First-principles data

When TiNiSi in C2/m is calculated with SevenNet-0 (machine-learned potential), the lowest optical phonon frequency at Γ (imaginary shown as negative) is 89.05 1/cm.
When LaRh2Zn4 in #139 is calculated with PBEsol, the formation enthalpy is -0.39 eV per atom.
When Mo2SSe2Te in Pm (+2% biaxial strain in the (001) plane) is calculated with r²SCAN+D3(BJ), the energy difference ΔE with respect to the unstrained lattice is 10.80 meV atom⁻¹ and the average of the two in-plane principal stresses (tension taken as positive) is 3.988 GPa.
When In5N3As2 in R-3m is calculated with HISS, the density of states within about 0.2 eV of the Fermi energy is 0.198 states/eV per atom.
We ran HSE06 on LiPtAl2 in Fm-3m and found that its density of states within about 0.2 eV of the Fermi energy is 0.207 states/eV per atom and its average Fermi velocity is 11.54 10⁵ m/s.
When AsBiSb2Y4 in #65 is calculated with r2SCAN, the longest Bi bond length in the first coordination shell is 3.165 angstrom.
We ran revTPSS on cesium hexafluoroiodate(V) (CsIF6) in #166 and found that its average volume per atom is 21.1 Å^3/atom.
We ran optB86b-vdW on Al3AsBP3 in #25 (-0.75% biaxial strain in the (001) plane) and found that its energy difference ΔE with respect to the unstrained lattice is 1.017 meV atom⁻¹ and its average of the two in-plane principal stresses (tension taken as positive) is -1.152 GPa.
We ran HSE06 on AlIrMoW in #47 and found that its calculated band gap Eg is 0.00 eV.
When Ba4PPt in #10 is calculated with r2SCAN, the average volume per atom is 48.8 Å^3/atom.
We ran PBEsol+DMFT on LaOTiY2 in #123 and found that its max. long-lived d moment (PM state) is 0.746 Bohr magnetons, its largest unscreened (instantaneous) d-shell local moment is 1.803 Bohr magnetons and its m*/m_band is 1.360.
When MoNb5 in #123 is calculated with r²SCAN+SOC, the average volume per atom is 17.5 Å^3/atom.
We ran PBEsol on Ir2ZnGa in P4/mmm and found that its average volume per atom is 13.5 Å^3/atom.
We ran PBEsol on BaNiP2V in #119 (+1.6% biaxial strain in the (110) plane, other dimensions held) and found that its net spin moment is 0.19 μB per atom.
We ran r2SCAN on α-tin in #227 (+2% biaxial strain in the (111) plane, other dimensions held) and found that its density of states within about 0.2 eV of the Fermi energy is 0.050 states/eV per atom, its energy difference ΔE with respect to the unstrained lattice is 8.786 meV atom⁻¹ and its average of the two in-plane principal stresses (tension taken as positive) is 1.897 GPa.
We ran SG4 on cobalt monosilicide (CoSi) in #62 (+2.4% biaxial strain in the (001) plane) and found that its calculated band gap Eg is 0.00 eV.
When Ge3Si6Sn in #44 (-1.5% biaxial strain in the (100) plane) is calculated with PET-MAD-S 1.6 (machine-learned potential), the energy difference ΔE with respect to the unstrained lattice is 4.864 meV atom⁻¹ and the average of the two in-plane principal stresses (tension taken as positive) is -2.417 GPa.
We ran PET-OMat-S (machine-learned potential) on Ag3Pd4 in #139 and found that its average volume per atom is 16.3 Å^3/atom.
We ran PBEsol on CuInNSc2 in #123 and found that its ρ(300 K) is 21.9 uOhm cm.
We ran HSE06 on AlCuO6Sn2 in #146 (remark: doubtful) and found that its calculated band gap Eg is 1.05 eV.
We ran HSE06 on CGe2Si3 in #44 and found that its calculated band gap Eg is 0.00 eV.
When HZO (HfZrO4) in #65 (+1% biaxial strain in the (100) plane) is calculated with PBE0, the calculated band gap Eg is 5.99 eV.
When K3AlGa2O6 in C2/m is calculated with PBEsol, the static εr is 11.3.
When Li3PSe4 in I-42m is calculated with r2SCAN, the lowest optical phonon frequency at Γ (imaginary shown as negative) is 56.09 1/cm, the mean clamped-ion dielectric constant is 4.647, the zero-frequency electronic refractive index (directional average) is 2.156 and the birefringence Δn (ne − no) is 0.080.